crystal & space group & system & functional & result \\
\hline
AlO$_6$PdSr$_2$ & R$\bar{3}$m, No. 166 & - & HSE06 & calculated band-gap energy 0.44 eV \\
ordered Bi$_2$Te$_{2.5}$S$_{0.5}$ & Cm, No. 8 & holes & HSE06 + spin-orbit coupling & Seebeck coefficient S at T = 900 K and doping concentration 1e+18 cm⁻³ -5 μV K⁻¹; Seebeck coefficient S at T = 900 K and doping concentration 1e+19 cm⁻³ 16 μV K⁻¹; Seebeck coefficient S at T = 900 K and doping concentration 1e+21 cm⁻³ 98 μV K⁻¹ \\